[DD-PBE0 on HSE06 geometries] wurtzite AlN, oxygen-on-nitrogen substitution adjacent to a magnesium-on-aluminum substitution, charge +1, spin 1/2, about Cs symmetry, nucleus: Al with 4 N at 1.89 Å, 2.89 Å from the atom with the most spin (remark: rough, as it's sensitive to the k-mesh; the isotropic part lacks core polarization): a_iso(²⁷Al) = 8.27 MHz, b(²⁷Al) = (A_∥ − A_iso)/2 = 0.44 MHz